Simulation summary

ZnSe<sub>1−x</sub>Te<sub>x</sub> (x = 0.375)/In<sub>0.5625</sub>Al<sub>0.4375</sub>As<sub>0.875</sub>P<sub>0.125</sub> heterojunction grown on InP(110) by HSE06 with spin–orbit coupling (remark: this method failed a lab check: barrier for electrons) → CBO (In<sub>0.5625</sub>Al<sub>0.4375</sub>As<sub>0.875</sub>P<sub>0.125</sub> relative to ZnSe<sub>0.625</sub>Te<sub>0.375</sub>) -0.151 eV
BiLu0.75Al0.25O3/BaTi0.75Hf0.25O3 interface grown on KTaO3(001) by a dielectric-dependent hybrid with spin–orbit coupling (remark: this method failed a lab check: barrier for electrons) → CBO (BaTi0.75Hf0.25O3 relative to BiLu0.75Al0.25O3) -1.148 eV
In0.25Al0.3125Ga0.4375P/Al0.9375Ga0.0625As0.8125P0.1875 on GaAs(001) by HSE06 with spin–orbit coupling → CBO (Al<sub>0.9375</sub>Ga<sub>0.0625</sub>As<sub>0.8125</sub>P<sub>0.1875</sub> relative to In<sub>0.25</sub>Al<sub>0.3125</sub>Ga<sub>0.4375</sub>P) -0.066 eV, VBO (In<sub>0.25</sub>Al<sub>0.3125</sub>Ga<sub>0.4375</sub>P relative to Al<sub>0.9375</sub>Ga<sub>0.0625</sub>As<sub>0.8125</sub>P<sub>0.1875</sub>) 0.039 eV, calculated band gap E<sub>g</sub> of In<sub>0.25</sub>Al<sub>0.3125</sub>Ga<sub>0.4375</sub>P 1.984 eV, calculated band gap E<sub>g</sub> of Al<sub>0.9375</sub>Ga<sub>0.0625</sub>As<sub>0.8125</sub>P<sub>0.1875</sub> 1.956 eV
Sr<sub>x</sub>Pb<sub>1−x</sub>SnO<sub>3</sub> (x = 0.5)/SrZrO<sub>3</sub> heterojunction grown on SrZrO<sub>3</sub>(001) by a dielectric-dependent hybrid with spin–orbit coupling (remark: this method failed a lab check: barrier for electrons) → CBO (SrZrO<sub>3</sub> relative to Sr<sub>0.5</sub>Pb<sub>0.5</sub>SnO<sub>3</sub>) 1.879 eV
Sr<sub>x</sub>Pb<sub>1−x</sub>HfO<sub>3</sub> (x = 0.5)/La<sub>x</sub>Y<sub>1−x</sub>ScO<sub>3</sub> (x = 0.5) heterojunction grown on KNbO<sub>3</sub>(001) by a dielectric-dependent hybrid with spin–orbit coupling (remark: this method failed a lab check: barrier for electrons) → CBO (La<sub>0.5</sub>Y<sub>0.5</sub>ScO<sub>3</sub> relative to Sr<sub>0.5</sub>Pb<sub>0.5</sub>HfO<sub>3</sub>) 1.835 eV
Al<sub>x</sub>Ga<sub>1−x</sub>Sb (x = 0.5)/Al<sub>x</sub>Ga<sub>1−x</sub>Sb (x = 0.9375) heterojunction grown on GaSb(001) by HSE06 with spin–orbit coupling → CBO (Al<sub>0.9375</sub>Ga<sub>0.0625</sub>Sb relative to Al<sub>0.5</sub>Ga<sub>0.5</sub>Sb) 0.042 eV, VBO (Al<sub>0.5</sub>Ga<sub>0.5</sub>Sb relative to Al<sub>0.9375</sub>Ga<sub>0.0625</sub>Sb) 0.197 eV, calculated band gap E<sub>g</sub> of Al<sub>0.5</sub>Ga<sub>0.5</sub>Sb 1.184 eV, calculated band gap E<sub>g</sub> of Al<sub>0.9375</sub>Ga<sub>0.0625</sub>Sb 1.423 eV
InAs<sub>1−x</sub>P<sub>x</sub> (x = 0.875)/In<sub>0.5625</sub>Ga<sub>0.4375</sub>As<sub>0.8125</sub>P<sub>0.1875</sub> heterojunction grown on InP(001) by HSE06 with spin–orbit coupling → CBO (In<sub>0.5625</sub>Ga<sub>0.4375</sub>As<sub>0.8125</sub>P<sub>0.1875</sub> relative to InAs<sub>0.125</sub>P<sub>0.875</sub>) -0.167 eV, VBO (InAs<sub>0.125</sub>P<sub>0.875</sub> relative to In<sub>0.5625</sub>Ga<sub>0.4375</sub>As<sub>0.8125</sub>P<sub>0.1875</sub>) -0.301 eV, calculated band gap E<sub>g</sub> of InAs<sub>0.125</sub>P<sub>0.875</sub> 1.234 eV, calculated band gap E<sub>g</sub> of In<sub>0.5625</sub>Ga<sub>0.4375</sub>As<sub>0.8125</sub>P<sub>0.1875</sub> 0.766 eV
SrHf<sub>x</sub>Sn<sub>1−x</sub>O<sub>3</sub> (x = 0.25)/BaTiO<sub>3</sub> heterojunction grown on BaTiO<sub>3</sub>(001) by a dielectric-dependent hybrid with spin–orbit coupling (remark: this method failed a lab check: barrier for electrons) → CBO (BaTiO<sub>3</sub> relative to SrHf<sub>0.25</sub>Sn<sub>0.75</sub>O<sub>3</sub>) -1.372 eV
GaAs/In<sub>0.1875</sub>Al<sub>0.5</sub>Ga<sub>0.3125</sub>As heterojunction grown on GaAs(110) by HSE06 with spin–orbit coupling → CBO (In<sub>0.1875</sub>Al<sub>0.5</sub>Ga<sub>0.3125</sub>As relative to GaAs) 0.266 eV, VBO (GaAs relative to In<sub>0.1875</sub>Al<sub>0.5</sub>Ga<sub>0.3125</sub>As) 0.170 eV, calculated band gap E<sub>g</sub> of GaAs 1.304 eV, calculated band gap E<sub>g</sub> of In<sub>0.1875</sub>Al<sub>0.5</sub>Ga<sub>0.3125</sub>As 1.740 eV
K<sub>x</sub>Ag<sub>1−x</sub>SbO<sub>3</sub> (x = 0.5)/NaTaO<sub>3</sub> heterojunction grown on SrTiO<sub>3</sub>(001) by a dielectric-dependent hybrid with spin–orbit coupling (remark: this method failed a lab check: barrier for electrons) → CBO (NaTaO<sub>3</sub> relative to K<sub>0.5</sub>Ag<sub>0.5</sub>SbO<sub>3</sub>) 2.440 eV
SrZrO<sub>3</sub>/BaHf<sub>x</sub>Ti<sub>1−x</sub>O<sub>3</sub> (x = 0.25) heterojunction grown on NdScO<sub>3</sub>(001) by a dielectric-dependent hybrid with spin–orbit coupling (remark: this method failed a lab check: barrier for electrons) → CBO (BaHf<sub>0.25</sub>Ti<sub>0.75</sub>O<sub>3</sub> relative to SrZrO<sub>3</sub>) -1.779 eV
Ba<sub>x</sub>Pb<sub>1−x</sub>ZrO<sub>3</sub> (x = 0.5)/Ba<sub>0.5</sub>Sr<sub>0.5</sub>Hf<sub>0.75</sub>Sn<sub>0.25</sub>O<sub>3</sub> heterojunction grown on Ba<sub>0.5</sub>Sr<sub>0.5</sub>Hf<sub>0.75</sub>Sn<sub>0.25</sub>O<sub>3</sub>(001) by a dielectric-dependent hybrid with spin–orbit coupling (remark: this method failed a lab check: barrier for electrons) → CBO (Ba<sub>0.5</sub>Sr<sub>0.5</sub>Hf<sub>0.75</sub>Sn<sub>0.25</sub>O<sub>3</sub> relative to Ba<sub>0.5</sub>Pb<sub>0.5</sub>ZrO<sub>3</sub>) 1.179 eV
InAs/Hg<sub>0.3125</sub>Mg<sub>0.6875</sub>S<sub>0.5</sub>Te<sub>0.5</sub> heterojunction grown on GaSb(110) by HSE06 with spin–orbit coupling (remark: this method failed a lab check: barrier for electrons) → CBO (Hg<sub>0.3125</sub>Mg<sub>0.6875</sub>S<sub>0.5</sub>Te<sub>0.5</sub> relative to InAs) 0.808 eV
InP/In0.75Al0.25As on InAs0.6875P0.3125(001) by HSE06 with spin–orbit coupling → CBO (In<sub>0.75</sub>Al<sub>0.25</sub>As relative to InP) -0.141 eV, VBO (InP relative to In<sub>0.75</sub>Al<sub>0.25</sub>As) -0.202 eV, calculated band gap E<sub>g</sub> of InP 1.127 eV, calculated band gap E<sub>g</sub> of In<sub>0.75</sub>Al<sub>0.25</sub>As 0.784 eV
β-Al<sub>1.25</sub>In<sub>0.25</sub>Ga<sub>0.5</sub>O<sub>3</sub>/β-Ga<sub>2</sub>O<sub>3</sub> heterojunction grown on β-Al<sub>0.25</sub>Ga<sub>1.75</sub>O<sub>3</sub>(010) by a dielectric-dependent hybrid with spin–orbit coupling → CBO (β-Ga<sub>2</sub>O<sub>3</sub> relative to β-Al<sub>1.25</sub>In<sub>0.25</sub>Ga<sub>0.5</sub>O<sub>3</sub>) -0.746 eV, calculated band gap E<sub>g</sub> of β-Al<sub>1.25</sub>In<sub>0.25</sub>Ga<sub>0.5</sub>O<sub>3</sub> 5.965 eV, calculated band gap E<sub>g</sub> of β-Ga<sub>2</sub>O<sub>3</sub> 5.107 eV
Ge0.875Sn0.125/In0.3125Ga0.6875P on GaAs(110) by HSE06 with spin–orbit coupling (remark: this method failed a lab check: barrier for electrons) → CBO (In<sub>0.3125</sub>Ga<sub>0.6875</sub>P relative to Ge<sub>0.875</sub>Sn<sub>0.125</sub>) 0.438 eV
Al<sub>0.625</sub>Ga<sub>0.375</sub>As<sub>0.8125</sub>P<sub>0.1875</sub>/Al<sub>x</sub>Ga<sub>1−x</sub>As (x = 0.375) heterojunction grown on GaAs(110) by HSE06 with spin–orbit coupling → CBO (Al<sub>0.375</sub>Ga<sub>0.625</sub>As relative to Al<sub>0.625</sub>Ga<sub>0.375</sub>As<sub>0.8125</sub>P<sub>0.1875</sub>) 0.073 eV, VBO (Al<sub>0.625</sub>Ga<sub>0.375</sub>As<sub>0.8125</sub>P<sub>0.1875</sub> relative to Al<sub>0.375</sub>Ga<sub>0.625</sub>As) -0.218 eV, calculated band gap E<sub>g</sub> of Al<sub>0.625</sub>Ga<sub>0.375</sub>As<sub>0.8125</sub>P<sub>0.1875</sub> 1.955 eV, calculated band gap E<sub>g</sub> of Al<sub>0.375</sub>Ga<sub>0.625</sub>As 1.811 eV
ZnSe0.5625Te0.4375/Zn0.9375Mg0.0625S0.1875Se0.8125 on GaAs(001) by HSE06 with spin–orbit coupling → CBO (Zn<sub>0.9375</sub>Mg<sub>0.0625</sub>S<sub>0.1875</sub>Se<sub>0.8125</sub> relative to ZnSe<sub>0.5625</sub>Te<sub>0.4375</sub>) -0.255 eV, VBO (ZnSe<sub>0.5625</sub>Te<sub>0.4375</sub> relative to Zn<sub>0.9375</sub>Mg<sub>0.0625</sub>S<sub>0.1875</sub>Se<sub>0.8125</sub>) 0.818 eV, calculated band gap E<sub>g</sub> of ZnSe<sub>0.5625</sub>Te<sub>0.4375</sub> 1.906 eV, calculated band gap E<sub>g</sub> of Zn<sub>0.9375</sub>Mg<sub>0.0625</sub>S<sub>0.1875</sub>Se<sub>0.8125</sub> 2.468 eV
CdSe/CdS<sub>1−x</sub>Te<sub>x</sub> (x = 0.375) heterojunction grown on GaSb(001) by HSE06 with spin–orbit coupling → CBO (CdS<sub>0.625</sub>Te<sub>0.375</sub> relative to CdSe) 0.214 eV, VBO (CdSe relative to CdS<sub>0.625</sub>Te<sub>0.375</sub>) -0.305 eV, calculated band gap E<sub>g</sub> of CdSe 1.388 eV, calculated band gap E<sub>g</sub> of CdS<sub>0.625</sub>Te<sub>0.375</sub> 1.297 eV
In<sub>x</sub>Al<sub>1−x</sub>As (x = 0.9375)/In<sub>0.625</sub>Al<sub>0.375</sub>As<sub>0.3125</sub>P<sub>0.6875</sub> heterojunction grown on InP(110) by HSE06 with spin–orbit coupling → CBO (In<sub>0.625</sub>Al<sub>0.375</sub>As<sub>0.3125</sub>P<sub>0.6875</sub> relative to In<sub>0.9375</sub>Al<sub>0.0625</sub>As) 0.564 eV, VBO (In<sub>0.9375</sub>Al<sub>0.0625</sub>As relative to In<sub>0.625</sub>Al<sub>0.375</sub>As<sub>0.3125</sub>P<sub>0.6875</sub>) 0.538 eV, calculated band gap E<sub>g</sub> of In<sub>0.9375</sub>Al<sub>0.0625</sub>As 0.496 eV, calculated band gap E<sub>g</sub> of In<sub>0.625</sub>Al<sub>0.375</sub>As<sub>0.3125</sub>P<sub>0.6875</sub> 1.598 eV
KNbO<sub>3</sub>/SrZrO<sub>3</sub> heterojunction grown on SrZrO<sub>3</sub>(001) by a dielectric-dependent hybrid with spin–orbit coupling (remark: this method failed a lab check: barrier for electrons) → CBO (SrZrO<sub>3</sub> relative to KNbO<sub>3</sub>) 2.446 eV
Si<sub>1−x</sub>Ge<sub>x</sub> (x = 0.5625)/Si<sub>1−x</sub>Ge<sub>x</sub> (x = 0.03125) heterojunction grown on Si(001) by HSE06 with spin–orbit coupling → CBO (Si<sub>0.96875</sub>Ge<sub>0.03125</sub> relative to Si<sub>0.4375</sub>Ge<sub>0.5625</sub>) -0.189 eV, VBO (Si<sub>0.4375</sub>Ge<sub>0.5625</sub> relative to Si<sub>0.96875</sub>Ge<sub>0.03125</sub>) 0.553 eV, calculated band gap E<sub>g</sub> of Si<sub>0.4375</sub>Ge<sub>0.5625</sub> 0.733 eV, calculated band gap E<sub>g</sub> of Si<sub>0.96875</sub>Ge<sub>0.03125</sub> 1.097 eV
Al<sub>0.5</sub>Ga<sub>0.5</sub>As<sub>0.4375</sub>Sb<sub>0.5625</sub>/Al<sub>0.375</sub>Ga<sub>0.625</sub>As<sub>0.625</sub>Sb<sub>0.375</sub> heterojunction grown on InP(110) by HSE06 with spin–orbit coupling → CBO (Al<sub>0.375</sub>Ga<sub>0.625</sub>As<sub>0.625</sub>Sb<sub>0.375</sub> relative to Al<sub>0.5</sub>Ga<sub>0.5</sub>As<sub>0.4375</sub>Sb<sub>0.5625</sub>) -0.308 eV, VBO (Al<sub>0.5</sub>Ga<sub>0.5</sub>As<sub>0.4375</sub>Sb<sub>0.5625</sub> relative to Al<sub>0.375</sub>Ga<sub>0.625</sub>As<sub>0.625</sub>Sb<sub>0.375</sub>) 0.101 eV, calculated band gap E<sub>g</sub> of Al<sub>0.5</sub>Ga<sub>0.5</sub>As<sub>0.4375</sub>Sb<sub>0.5625</sub> 1.381 eV, calculated band gap E<sub>g</sub> of Al<sub>0.375</sub>Ga<sub>0.625</sub>As<sub>0.625</sub>Sb<sub>0.375</sub> 1.174 eV
In<sub>x</sub>Ga<sub>1−x</sub>P (x = 0.875)/In<sub>x</sub>Ga<sub>1−x</sub>As (x = 0.375) heterojunction grown on In<sub>0.875</sub>Ga<sub>0.125</sub>P(001) by HSE06 with spin–orbit coupling → CBO (In<sub>0.375</sub>Ga<sub>0.625</sub>As relative to In<sub>0.875</sub>Ga<sub>0.125</sub>P) -0.281 eV, VBO (In<sub>0.875</sub>Ga<sub>0.125</sub>P relative to In<sub>0.375</sub>Ga<sub>0.625</sub>As) -0.450 eV, calculated band gap E<sub>g</sub> of In<sub>0.875</sub>Ga<sub>0.125</sub>P 1.446 eV, calculated band gap E<sub>g</sub> of In<sub>0.375</sub>Ga<sub>0.625</sub>As 0.714 eV